First-principles data

compound, space group, case, theory, remark, result
tetragonal La2O5Se2Sn2, #139, -, mBJ, -, optical transition energy (median) 6.233 eV
rhombohedral B2GeMgO6, #148, +1.5% shear deformation between [1-100] and [0001], DFT (LDA), -, electron effective mass 1.24 mₑ
Sn2In2Te5, P-3m1, P-3m1 order with 0% unlike pairs, rev-vdW-DF2, -, cell volume per atom 31.5 Å^3/atom
MgGeIn2Ga2O8, Cm, -, DFT-PBEsol, -, electron effective mass 1.04 mₑ
orthorhombic In2SeTe, #69, "(010) biaxial strain, ε_∥ = -2.25%, ε_⊥ = 0", DFT-r2SCAN, -, mean nearest-neighbor separation 2.872 Å; minimum first-shell distance around Se 2.619 Å; distance from Se to its farthest first-shell neighbor 2.619 Å
triclinic AsIn2S6SbSe2, #1, -, r2SCAN+D3(BJ), doubtful: it includes the strain energy of another functional's geometry, E_form -0.37 eV atom⁻¹
Cs2Ca2PAs, P4mm, on the lattice of Cs2Sr2PAs, DFT-r2SCAN, -, Hill-averaged shear modulus G_H 9.41 GPa; polycrystalline Young's modulus (Hill) 22.86 GPa; c11 36.28 GPa; c12 -0.60 GPa; c13 7.20 GPa
orthorhombic S4Se4TaW3, #44, -, DFT (LDA), -, theoretical bandgap energy 0.00 eV
monoclinic AuBa4Pt, #12, -, DFT-PBEsol, -, electronic density of states near the Fermi level (within about 0.2 eV) 0.690 states/eV per atom
orthorhombic Co3Fe3MnPt, #25, "biaxial ε_∥ = +2.4%, (010) plane", DFT-r2SCAN, -, electronic density of states near the Fermi level (within about 0.2 eV) 0.586 states/eV per atom; spin polarization around the Fermi energy -54.51 %; largest on-site spin moment 3.471 Bohr magnetons; ΔE vs. the undeformed cell 15.50 meV per atom; average in-plane stress (tensile positive) 7.610 GPa
tetragonal P4Pb2SiSn, #82, -, DFT-PBEsol, -, cell volume per atom 23.8 Å^3/atom
Mg3Mn3Se2Te4, P3m1, -, DFT-HSE06, -, largest on-site spin moment 4.525 Bohr magnetons
orthorhombic Nb2Ta3W3, #71, -, DFT-r2SCAN, -, cell volume per atom 17.1 Å^3/atom
trigonal NbPt3S3Se5, #156, uniaxial strain ε = +0.75% along [0001], HSE06+D3(BJ), -, theoretical bandgap energy 0.00 eV
Sc2FeZn4Ge2, I4/mmm, on the lattice of Sc2FeAl4Ge2, DFT-HSE06, -, electronic density of states near the Fermi level (within about 0.2 eV) 0.313 states/eV per atom; spin polarization around the Fermi energy -13.19 %; largest on-site spin moment 2.783 Bohr magnetons
orthorhombic CsNiO2, #63, ferromagnetic (010) planes stacked antiferromagnetically, PBEsol+SOC, doubtful: it includes the strain energy of another functional's geometry, total energy minus that of the run with ferromagnetic starting moments -0.05 meV per Ni atom